Computed values

We ran DD-r2SCANH on TlTeS (No. 1) (+1.5% isotropic strain within the (001) plane) and found that its calculated minimum direct energy gap is 1.651 eV.
We ran r2SCAN on Ga7As5Sb2 (No. 119) and found that its me* is 0.04 mₑ.
When Hf2InN (P63/mmc) (+3% biaxial strain in the (11-20) plane) is calculated with HSE06, the lowest q = 0 optical phonon frequency ν_opt (minus sign if imaginary) is 45.83 cm-1.
We ran PBEsol on Hg8SSe7 (No. 156) and found that its single-crystal elastic constant C44 is 11.85 GPa, its Poisson's ratio (Voigt–Reuss–Hill average) is 0.376, its vL (polycrystal) is 2.972 km/s, its polycrystalline shear wave velocity is 1.325 km/s and its θD from the mean sound velocity is 145.8 K.